{"formula": "hexagonal Al3CdZr3", "sg": "P-6m2", "xc": "r²SCAN", "formation energy [eV per atom]": -0.33}
{"formula": "tetragonal Bi2CeLi", "sg": "P4/nmm", "xc": "r2SCAN+rVV10", "formation energy [eV per atom]": -0.81}
{"formula": "K2HfSe3", "sg": "Cmc21", "xc": "PBE", "volume [Å³ per atom]": 33.4}
{"formula": "monoclinic Co2Cs2O10Sn3", "sg": "C2/m", "xc": "r²SCAN", "net magnetic moment [μB per atom]": 0.00}
{"formula": "AcMn2Al2", "sg": "I4/mmm", "xc": "r²SCAN", "density [g/cm³]": 5.79, "energy above competing phases [meV/atom]": 40, "cohesive energy [eV/atom]": 3.67, "states at Fermi level [per eV per atom]": 0.55}
{"formula": "monoclinic Ga3S2Se", "sg": "C2/m", "xc": "r²SCAN", "density [g/cm³]": 3.00, "energy above competing phases [meV/atom]": 123, "cohesive energy [eV/atom]": 3.45}
{"formula": "orthorhombic CCl6NSb", "sg": "Cmc21", "xc": "r2SCAN+D4", "formation energy [eV per atom]": -0.51}
{"formula": "hexagonal Cl3RbY", "sg": "P63/mmc", "xc": "r2SCAN+rVV10", "formation energy [eV per atom]": -2.30}
{"formula": "Co2Mn2OS3", "sg": "C2", "case": "transition: Curie", "xc": "r2SCAN disordered spins, mean field", "mean-field Curie temperature from disordered spins [K]": 659}
{"formula": "monoclinic CrH4Na", "sg": "Cm", "xc": "r²SCAN", "volume [Å³ per atom]": 10.2}
{"formula": "cubic TaTe4Tl3", "sg": "I-43m", "xc": "HSE06", "calculated band gap [eV]": 1.94}
{"formula": "trigonal InNaSn", "sg": "P3112", "xc": "r²SCAN", "formation energy [eV per atom]": -0.21}
{"formula": "orthorhombic vanadyl dibromide", "sg": "Imm2", "xc": "r2SCAN+U+rVV10", "spin polarisation of a current along its best direction [%]": 0.0, "largest altermagnetic splitting [eV]": 0.00, "mean altermagnetic splitting [eV]": 0.000}
{"formula": "LiBi(BO3)2", "sg": "R-3", "xc": "r²SCAN", "formation energy [eV per atom]": -1.96}
{"formula": "orthorhombic AgMoS4Ti", "sg": "Imma", "case": "spin-unpolarized", "xc": "r²SCAN", "formation energy [eV per atom]": -0.84}
{"formula": "RbFe(SO4)2", "sg": "P-3", "xc": "r²SCAN", "density [g/cm³]": 3.24, "cohesive energy [eV/atom]": 4.54}